First-principles data

According to HSE06@PBE, monoclinic ordered K₀.₅Na₀.₅HTe (Pm, monoclinic) (+1.2% [010] uniaxial strain) has a calculated electronic band gap of 2.89 eV.
According to vdW-DF, rhombohedral AuSbS₂ (R3m, rhombohedral) has an atomic volume of 28.1 Å^3/atom.